When a surface Ni atom (bonded to 6 Al and 4 Ni, and to Mg of the adsorbate; 0.1 Å below the adsorbate-free surface's top heavy atom; one of 2 alike) beside intact adsorbed MgCp2 on pristine NiAl(110) (1.08 nm⁻² coverage) is calculated with RPBE ΔSCF on r2SCAN+rVV10 geometries (remark: its lab check passed, but had no case like this; partly dissociated, with a bond stretched by over 18%), the core-level Ni 2p3/2 binding energy (from the Fermi level, calibrated to one measured line) is 852.68 eV and the core-level Ni 2p3/2 binding-energy shift (relative to the substrate's own line) is -0.19 eV.
When a surface Ni atom (bonded to 4 Si, and to C of the adsorbate; level with the adsorbate-free surface's top heavy atom) beside reacted CF2 (split into CF (on Ni and Si) and F (on Si)) on clean NiSi(010) slab (Miller indices referred to the Pnma cell with b shortest) (0.89 nm⁻² coverage) is calculated with r2SCAN ΔSCF on r2SCAN+rVV10 geometries (remark: its lab check passed, but had no case like this; the thin slab distorts; the surface is metastable, as it has a lower form; its calibration, in a metal, may not carry over; other products may be lower), the core-level Ni 2p3/2 binding energy (from the Fermi level, calibrated to one measured line) is 853.02 eV.